Simulation summary

HSE06 with spin–orbit coupling gives Mg0.1875Zn0.8125O/Cd0.0625Zn0.9375O on Cd0.0625Zn0.9375O(0001) (remark: this method failed a lab check: barrier for holes) a hole barrier from the first layer into the second of -0.176 eV.
a dielectric-dependent hybrid with spin–orbit coupling predicts that the CaTiO3/SrxPb1−xTiO3 (x = 0.5) heterojunction, pseudomorphic on Sr0.5Pb0.5TiO3(001) has a hole barrier from the first layer into the second of -1.030 eV, a theoretical first layer's gap of 3.813 eV and a theoretical second layer's gap of 2.560 eV.
HSE06 with spin–orbit coupling gives the AlxGa1−xN (x = 0.1875)/AlxGa1−xN (x = 0.375) heterojunction, pseudomorphic on Al0.25Ga0.75N(0001) (remark: this method failed a lab check: barrier for holes) a hole barrier from the first layer into the second of 0.148 eV.
a dielectric-dependent hybrid with spin–orbit coupling predicts that the β-AlGaO3/β-Al1.25In0.25Ga0.5O3 heterojunction, pseudomorphic on β-Al1.25In0.25Ga0.5O3(010) (remark: this method failed a lab check: barrier for holes) has a hole barrier from the first layer into the second of 0.117 eV.
a dielectric-dependent hybrid with spin–orbit coupling predicts that NaSbO3/PbZr0.25Ge0.75O3 on PbZr0.25Ge0.75O3(001) has a hole barrier from the first layer into the second of -1.415 eV, a theoretical first layer's gap of 3.252 eV and a theoretical second layer's gap of 3.245 eV.
a dielectric-dependent hybrid with spin–orbit coupling gives the La0.5Y0.5Al0.5In0.5O3/SrHfO3 heterojunction, pseudomorphic on NdScO3(001) a hole barrier from the first layer into the second of 0.352 eV, a theoretical first layer's gap of 5.969 eV and a theoretical second layer's gap of 6.321 eV.
a dielectric-dependent hybrid with spin–orbit coupling gives the PbSnxTi1−xO3 (x = 0.25)/BaZrxTi1−xO3 (x = 0.75) heterojunction, pseudomorphic on BaSn0.5Ti0.5O3(001) a hole barrier from the first layer into the second of 1.266 eV, a theoretical first layer's gap of 2.504 eV and a theoretical second layer's gap of 4.385 eV.
HSE06 with spin–orbit coupling predicts that the CdS1−xTex (x = 0.3125)/InAs heterojunction, pseudomorphic on GaSb(110) has a hole barrier from the first layer into the second of -0.571 eV, a theoretical first layer's gap of 1.258 eV and a theoretical second layer's gap of 0.253 eV.